First-principles data

| Crystal | Symmetry | System | Functional | Lowest zone-center optical phonon frequency (negative if imaginary) [cm^-1] |
|---|---|---|---|---|
| KCdSb | P4/nmm | +3% biaxial strain in the (001) plane, other dimensions held | DFT (PBEsol) | 40.57 |
| ordered Hg0.5Zn0.5Te | R3m | +3% biaxial strain in the (0001) plane, other dimensions held | DFT (PBEsol) | 30.63 |